[r2SCAN ΔSCF on r2SCAN+rVV10 geometries] clean β-Si₃N₄(101̄0) slab, Cl atom (bonded to Si, and to Si of the surface) of intact adsorbed SiCl4, adsorption density 0.76 nm⁻² (remark: its lab check passed, but had no case like this; at best metastable, as a reacted form is lower): core-level Cl 2p3/2 binding energy (from the vacuum level of the adsorbate-free surface, calibrated to one measured line) = 207.33 eV
[DFT-HSE06] Si substitution for Hf at the (101) twin boundary in m-HfO₂, in charge state 0, with 0.82 nm² of boundary area per solute atom (remark: not checked against measurements): Rice-Wang change in the work of separation per solute atom (negative if embrittling) (solute at its most stable site on either fracture surface) = -1.00 eV
[ωB97X-D3(BJ)] the transition state of the gas-phase abstraction MoOCl3 + SiCl3 → MoOCl2 + SiCl4, triplet path: magnitude of the imaginary frequency = 50 cm-1, Mo-Si distance (additional bond between the two reactants) = 2.74 Å, Mo-Si Mayer bond order (additional bond between the two reactants) = 0.46, total Hirshfeld charge on the first reactant's atoms = -0.10 e, net spin population on the first reactant's atoms = 1.57
[r2SCAN on r2SCAN+rVV10 geometries] clean Mo(110), surface Mo atom (bonded to 10 Mo, and to O and S of the adsorbate; 0.1 Å above the adsorbate-free surface's top heavy atom; one of 2 alike) beside reacted SO2 (split into 2 × O (on Mo) and S (on Mo)), adsorption density 0.89 nm⁻² (remark: other products may be lower): Bader charge of Mo (ground state) = 0.55 e, Bader charge of Mo (with the core hole, counting its charge) = 0.09 e, range of the initial-state Mo 3d5/2 shifts over the like atoms (highest less lowest) = 0.14 eV
[r2SCAN+rVV10] polar orthorhombic (Pca21) Hf₀.₅Zr₀.₅O₂ with Y on 12.5% of the cation sites and compensating vacancies on 3.12% of the O sites, polar-phase (001) in-plane lattice, ε∥ = +2%, this phase in its lowest-energy epitaxial orientation, single quasirandom Hf₁₄Zr₁₄Y₄O₆₂ supercell: volume per cation site = 34.86 Å³, mean in-plane stress (positive if tensile) = 5.1 GPa
[DD-PBE0 on HSE06 geometries] α-quartz SiO₂ (space group P3₂21, #154), interstitial lithium next to gallium incorporated on the silicon sublattice, charge -1, spin 1/2, about C1 symmetry, nucleus: O with 2 Si at 1.60 to 1.61 Å, 3.35 Å from the atom with the most spin (remark: this charge is never the stable one): isotropic ¹⁷O hyperfine coupling a = -30.9 MHz, axial ¹⁷O hyperfine coupling b (A∥ = a + 2b) = -2.13 MHz, quadrupole coupling eQVzz/h of ¹⁷O = -5.76 MHz, net spin on the atom (in its Voronoi cell) = 0.052 electrons
[optB88-vdW//rev-vdW-DF2] the reaction Si3H8* → SiH3SiH2SiH2* + H* on Si-terminated PtSi(011) (axes b < a < c) precovered with 15.8 Si per nm², 1.58 nm² cell (remark: the same calculation in rev-vdW-DF2 missed its lab check on clean surfaces' barriers; the search may have missed a lower arrangement of the layer): activation barrier from the adsorbed reactant = 0.78 eV, energy of the transition state relative to the gas-phase reactant = 0.12 eV
[r2SCAN on HSE06 geometries] wurtzite GaN (space group P63mc), B on Ga's site next to Zn on Ga's site, charge 0, spin 1/2, about C1 symmetry, nucleus: Ga with 4 N at 1.92 to 1.94 Å, 1.94 Å from the atom with the most spin: quadrupole coupling eQVzz/h of ⁶⁹Ga = 11.1 MHz, net spin on the atom (in its Voronoi cell) = -0.004 electrons
[DFT-r2SCAN] Si vacancy with added 2 H near the interface of HfO₂ on Si(001), 3.1 Å deep in Si, interface 1, top HfO₂/Si(001) interface (remark: one site in one model; includes a wider rearrangement of the stack; not checked against measurements): binding energy (positive if bound) relative to 2 free H atoms (charge 0 before and after) = 6.08 eV, binding energy (positive if bound) relative to 2 free H atoms (Fermi level at the CBM of Si) = 6.08 eV
[r2SCAN with a full core hole] amorphous In-Ga mixed oxide with a molar In-to-Ga ratio of 2:1, O atom (neighbours Ga at 1.87 Å (which has 5 O), In at 2.19 Å (5 O), In at 2.19 Å (6 O)), pristine structure from quench run 3, 1 eV line broadening, absolute energy scale set by the measured peak of ZnO (remark: not checked against measurements; a learned potential made the glass): peak cross-section of the O K-edge absorption (1st of 3 peaks) = 1.08 Mb, peak cross-section of the O K-edge absorption (2nd of 3 peaks) = 0.82 Mb, peak cross-section of the O K-edge absorption (3rd of 3 peaks) = 0.79 Mb
[HSE06-D3(BJ)//r2SCAN+rVV10] bare α-Al2O3(0001), reaction Zr(NEtMe)4 → Zr(NEtMe)3* + NEtMe* (dissociative adsorption), computational cell spanning 1.37 nm^2: calculated gap of the thin slab with its surface states (before the step) = 6.16 eV, highest occupied level of the slab (before the step, relative to vacuum) = -7.43 eV, lowest unoccupied level of the slab (before the step, relative to vacuum) = -1.27 eV, calculated gap of the thin slab with its surface states (at the transition state) = 3.60 eV, calculated gap of the thin slab with its surface states (with the products adsorbed) = 3.08 eV
[r2SCAN ΔSCF on r2SCAN+rVV10 geometries] clean Rh(111), C atom (in CH3; bonded to 3 H, and to Rh of the surface) of the adsorbed product of the step SiMe3* → SiMe2* + Me* (earlier: SiMe3(NMe2) dissociates at its bond to NMe2), adsorption density 1.01 nm⁻² (remark: not checked against measurements; the product may have lower forms): core-level C 1s binding-energy shift (relative to C bonded to 3 H and Si in gaseous SiMe3(NMe2), after adding the adsorbate-free surface's work function) = -1.70 eV, initial-state part of the C 1s shift (relative to C bonded to 3 H and Si in gaseous SiMe3(NMe2), after adding the adsorbate-free surface's work function) = 1.47 eV, final-state (screening) part of the C 1s shift (relative to C bonded to 3 H and Si in gaseous SiMe3(NMe2), after adding the adsorbate-free surface's work function) = -3.17 eV